Calculated properties

Crystal  Symmetry  System  Functional  Remark  Result
4H-silicon carbide  P6_3mc, No. 186  Be_Si–Cl_C center, 4H polytype, charge 0, spin 1/2, on the hexagonal site of C and the quasi-cubic site of Si, about C1 symmetry, nucleus: C with 4 Si at 1.86 to 1.90 Å, 4.38 Å from the atom with the most spin  DD-PBE0 on HSE06 geometries  -  ¹³C isotropic hyperfine parameter a_iso 27.8 MHz; ¹³C anisotropic hyperfine parameter b (A∥ = a + 2b) 0.96 MHz; atomic spin population (Voronoi partitioning) 0.013 electrons
cubic C (carbon)  Fd-3m, No. 227  As_C–C_i center, charge 0, spin 1/2, about Cs symmetry, nucleus: C with 4 C at 1.50 to 1.56 Å, 2.17 Å from the atom with the most spin, mean of 2 alike  hybrid DFT (HSE06)  its atoms moved far from the named sites  ¹³C isotropic hyperfine parameter a_iso 43.4 MHz; ¹³C anisotropic hyperfine parameter b (A∥ = a + 2b) 3.92 MHz; atomic spin population (Voronoi partitioning) 0.034 electrons; PAW-sphere s spin population of the atom 0.006 electrons; p-orbital spin population in the atom's PAW sphere 0.016 electrons